DFT results

[r2SCAN+rVV10] CsPr2Ag3Te5 [No. 63]: shear modulus μ = 19 GPa, elastic modulus = 48 GPa
[DFT (r2SCAN)] Ta3BeB3 [No. 44]: E_f = -0.80 eV per atom
[DFT (r2SCAN)] Mn3Fe26 [No. 160]: D_calc = 7.67 g/cc, decomposition energy (negative if stable) = 140 meV atom⁻¹, E_coh = 4.38 eV per atom, N(EF) = 0.92 per eV per atom
[diffusion Monte Carlo on cohesion (with LDA's fixed nodes)] YAlCO [No. 186]: diffusion Monte Carlo cohesive energy = 6.44 eV per atom
[DFT (r2SCAN)] Y2GaSn [No. 11], (20-1) face: E_surf = 1.13 J/m^2
[hybrid DFT (HSE06)] anti-Ruddlesden-Popper Sr4P2O [I4/mmm]: calculated smallest direct band-gap energy Eg,dir = 1.99 eV
[AFQMC on cohesion (against r2SCAN)] CaAgF3 [No. 161]: auxiliary-field quantum Monte Carlo correction to the cohesive energy = -0.08 eV per atom
[the RPA on formation and cohesion (on r2SCAN's orbitals)] Nb3Al2 [P4/mbm]: RPA atomization energy per atom = 5.77 eV per atom, ΔEf^RPA = -0.306 eV per atom
[r2SCAN+U] Pr2NiRhO6 [No. 14] (remark: 4f moments left out): net spin moment = 0.00 Bohr magnetons per atom
[DFT (r2SCAN)] MnRu3 [P63/mmc], (20-21) surface: vacuum work function = 4.73 eV
[r2SCAN+rVV10] Hg2GeSe4 [No. 82], (103) face: E_surf = 0.48 J/m^2
[hybrid DFT (HSE06)] Li4Ca(BO3)2 [No. 58]: E_f = -2.54 eV per atom